Computed values

Formula; Space group; Case; Method; Remark; Result
Cs2SnPbCl3Br3; Pm, #6; at 4.5 GPa; PBE+D3(BJ); -; m_e* 0.25 m0
Ag4InBi; P-6m2, #187; -; LDA; doubtful: it includes the strain energy of another functional's geometry; formation enthalpy 0.1 eV/atom
CsFe2In9; Cmmm, #65; -; GGA-PBE; -; formation enthalpy 0.0 eV/atom
LaLuAl2O6; P4/mmm, #123; -; GGA-PBE; -; harmonic average of the effective mass of holes over crystal directions 0.836 m0
Cd3GaN; Pm-3m, #221; -; PET-OMat-S (machine-learned potential); -; "Voigt–Reuss–Hill shear modulus 9.48 GPa; modulus of elasticity (Hill average) 27.11 GPa; elastic constant C11 76.21 GPa; elastic constant C12 57.99 GPa; elastic constant C44 9.74 GPa; isotropic Poisson ratio (VRH) 0.429"
Hf4MoTa5Si6; P3, #143; -; r²SCAN; doubtful: the average over energy may be far from the value at the Fermi level itself, and can even change the other way; electronic density of states near the Fermi level (within about 0.4 eV) 0.631 states/eV per atom
CuGaSSe; Pmm2, #25; +2% biaxial strain parallel to (001); GGA-PBE; -; "longest S–X distance (X = first-shell neighbor) 2.393 Å; relative change in the (001) interplanar spacing -2.318 %"
HfTi2V2N5; R3m, #160; +0.8% biaxial strain parallel to (0001); GGA-PBE; -; "cell parameter a 3.048 Å; lattice parameter c 36.42 Å; mass per unit volume 7.585 g/cm³; mean nearest-neighbour (NN) spacing 2.126 Å; shortest V–neighbor distance in the first coordination shell 2.091 Å; longest V–X distance (X = first-shell neighbor) 2.117 Å"